- YSO [P1, #1], Cm atomic arrangement with 64% mixed pairs: HSE06 (remark: doubtful: it includes the strain energy of another functional's geometry) E<sub>rel</sub> (reference: Cm ordering, 82% unlike pairs) 35.42 meV atom⁻¹